First-principles data

rVV10 predicts that ordered W0.5Mo0.5Te2 (Pmmn, No. 59) (+1.5% uniaxial strain along [001], other dimensions held) has a ⟨dNN⟩ of 2.769 Å, a minimum distance from Mo to its nearest neighbors of 2.767 Å and a maximum distance from Mo to its first-shell neighbors of 2.782 Å.